r2SCAN meta-GGA predicts that monoclinic Mg3AlP3 (space group P21/c) has a calculated band gap of 1.9 eV. VASP (PBE, rigid bands) gives H|Ge1Si2|H with 21×10¹² holes per cm² a Stark shift of the band gap of 90 meV, a gate voltage of -1.49 V and a capacitance-equivalent SiO₂ thickness of 1.72 nm. r2SCAN meta-GGA gives ReGa2Ge (space group P42nm) a net magnetic moment μ of 0.0 μB/atom. r2SCAN meta-GGA gives the (112) face of orthorhombic WFeP (space group Pnma) a γ_surf of 1.7 J/m^2. r2SCAN meta-GGA gives tetragonal Re4Ga5Si3 (space group P4mm) a net magnetic moment μ of 0.0 μB/atom. the learned potential PET-MAD (on structures that it relaxed and DFT didn't) predicts that Na3VS4 (space group P-421c) (ion: Na, by: vacancy) has an activation energy for Na vacancy hopping (machine-learned force field) of 0.06 eV and an Em(V_Na) for 3D percolation (MLIP) of 0.30 eV. r2SCAN+U gives trigonal MnCl2 (space group P-3m1) a volume per atom of 24 Å^3/atom. PBEsol, with faces that a learned potential relaxed and DFT didn't predicts that tetragonal PbAl2S4 (space group I422) has an energy of formation of a 5 nm nanocrystal based on surface slabs optimised with an ML potential instead of DFT of -0.853 eV/atom.